When ordered AlP0.5As0.5 [Pmc21, No. 26] is calculated with B3LYP, the calculated band gap is 3.0 eV.

We ran DFT (PBEsol) on a (001) film of Y2Al3As2 (~14 Å thick, indexed on the ordered crystal's axes, outermost As replaced by Bi) and found that its density of states within about 0.2 eV of the Fermi level is 0.350 states/eV per atom.

When a neutral Al vacancy (6-fold site) in Al3S4 [Fd-3m] (56-atom cell, Al-rich) is calculated with DFT (PBEsol) (remark: doubtful), the formation energy is -1.4 eV.

We ran DFT (PBEsol) on Zn_Al in Sc2AlN3 [P21/m, No. 11] (1-in-4 replacement) and found that its calculated widest gap near the Fermi level is 0.430 eV and its calculated gap between filled and empty levels is 0.000 eV.

When a (110)-oriented FeCoB surface [Fmmm, No. 69] (film thickness 3.5 Å) is calculated with MACE-MPA-0 (machine-learned potential), the surface energy is 2.6 J/m2.

When a (100)-oriented InAl2Sb3 surface [I-4m2, No. 119] (film thickness 6.7 Å) is calculated with r²SCAN+D4, the calculated band gap is 0.3 eV.

We ran DFT (PBE) on Ru_Co (next to 6 Co, 2 Ni and 4 Rh) in RhCo2Ni [Pmm2, No. 25] (Ru doping level: 12.5%) and found that its lattice constant a is 2.607 Å, its lattice constant b is 4.139 Å, its lattice constant c is 4.489 Å, its mean distance from the doped site to its 12 nearest neighbours is 2.592 Å and its change in volume per atom is 1.838 %.

We ran PET-OMat-S (machine-learned potential) on Mg5CdTe5Se [P31m] and found that its shear modulus (Hill average) is 12.88 GPa, its Young's modulus (Hill average) is 34.56 GPa, its elastic constant C11 is 55.22 GPa, its elastic constant C12 is 30.33 GPa, its elastic constant C13 is 24.07 GPa and its elastic constant C33 is 59.75 GPa.

We ran rev-vdW-DF2 on Cd_Al (site 2 of 2) in ordered Al0.75In0.25 [I4/mmm, No. 139] (1-in-24 replacement) and found that its substitution energy is 0.1 eV.

We ran r2SCAN meta-GGA on a (100)-oriented PtCu5 surface [C2/m, No. 12] (film thickness 10.5 Å) and found that its mean distance to the nearest neighbour is 2.485 Å, its distance between the film's outermost nuclei is 8.630 Å and its shortest distance between two atoms is 2.427 Å.

We ran PET-MAD-S 1.6 (machine-learned potential) on Mg2GeSiN4 [Pc] and found that its shear modulus (Hill average) is 100.9 GPa and its Young's modulus (Hill average) is 251.6 GPa.

When ordered Ge0.5Sn2.5N4 [Pm, No. 6] is calculated with MACE-MPA-0 (machine-learned potential), the highest zone-centre vibration of the computed cell is 735.9 cm⁻¹.

When a (10-10)-oriented Sn3PtTe8 surface [P-3m1, No. 164] (film thickness 3.7 Å) is calculated with r2SCAN meta-GGA, the ionization potential is 4.7 eV.

We ran DFT (PBEsol) on vacancy-ordered double perovskite cesium hexabromostannate [Fm-3m, No. 225] and found that its birefringence (extraordinary less ordinary index) is 0.000.

We ran DFT (PBE) on V_Se (q = 0) (site 2 of 3) in a sheet of antimony selenide (30-atom supercell) and found that its calculated widest gap near the Fermi level is 0.574 eV and its calculated gap between filled and empty levels is 0.574 eV.

When In2AlBO6 [R32, No. 155] is calculated with DFT (PBE), the bulk modulus is 136 GPa.

We ran DFT-LDA on Si_Ga (site 2 of 3) in ordered In0.25Ga0.75Se [P3m1, No. 156] (1-in-12 replacement) (remark: doubtful: it includes the strain energy of another functional's geometry) and found that its substitution energy is 1.6 eV.

When V_Co (q = 0) in SrCo2As2 [I4/mmm, No. 139] (25-atom supercell) is calculated with DFT (PBEsol), the mean outward shift of the defect site's first shell of neighbours is -0.199 Å and the largest shift of a host atom is 0.205 Å.

When Mg4ZnCdO6 [Cm, No. 8] is calculated with DFT (PBEsol), the density is 4.106 g/cm³, the mean distance to the nearest neighbour is 1.984 Å, the lattice constant a is 5.757 Å, the lattice constant b is 9.967 Å, the lattice constant c is 5.230 Å and the β of the conventional cell is 90.03 °.

When a (11-20)-oriented ordered In0.5Ga0.5Bi surface [R-3m, No. 166] (film thickness 6.4 Å) is calculated with WC, the work function is 4.0 eV.

When a (001)-oriented scheelite-type strontium tungstate surface (film thickness 8.9 Å) is calculated with DFT-LDA, the surface energy is 0.7 J/m2.

When a (110)-oriented TiSnTe4 surface [Imma, No. 74] (film thickness 8.5 Å) is calculated with DFT (PBE), the mean distance to the nearest neighbour is 2.751 Å, the distance between the film's outermost nuclei is 6.912 Å and the shortest distance between two atoms is 2.662 Å.

When the (110) surface plane of hafnon (hafnium silicate) (film thickness 9.4 Å) is calculated with DFT (PBE), the surface energy is 1.2 J/m2.

We ran DFT (PBEsol) on Ni_Co in CoFe [P-3m1, No. 164] (doped with 5.56% nickel and biaxially strained by +1.5% in the (0001) plane) (remark: not the ground state; doubtful: the cells may be in different spin or electronic states, so their differences needn't come from the stated change) and found that its density of states within about 0.4 eV of the Fermi level is 1.395 states/eV per atom, its spin polarisation near the Fermi level is 0.77 %, its net spin moment of the cell is 21.59 μB and its largest spin moment on one atom is 1.344 μB.